First-principles data

With r²SCAN on r²SCAN+rVV10 geometries, we obtain for a surface O atom (bonded to Si, and to O of the adsorbate; 0.5 Å below the adsorbate-free surface's top heavy atom) beside adsorbed atomic O on dehydrated a-SiO₂ surface carrying free OH groups (1.4 per nm²) alongside strained, exposed Si atoms (adsorbed at an areal density of 0.69/nm²) (remark: one small patch, and a learned potential made the glass; the surface is metastable, as it has a lower form; a bond of the surface opens; less sure, as electrons probably drifted into a level that the hole pulls down) a Bader charge of O (with the core hole, counting its charge) of -0.46 e. With r²SCAN on r²SCAN+rVV10 geometries, we obtain for a surface O atom (bonded to H and 2 Hf; donating an H bond to F; 0.1 Å above the adsorbate-free surface's top heavy atom) beside reacted HF (split into F (on Hf) and H (on O)) on bare monoclinic HfO2(-111) (coverage 0.76 per nm²) (remark: other products may be lower) a Bader charge of O (ground state) of -1.32 e and a Bader charge of O (with the core hole, counting its charge) of -0.86 e.